First-principles data

Q: What does B3LYP give for BiCs2I6In (R3) (strained +1.5% in shear between [1-100] and [0001]) (remark: doubtful: the cells may differ in a second way, such as a distortion that only some of them made, so their differences needn't come from the stated change)?
A: The computed band gap Eg is 1.25 eV.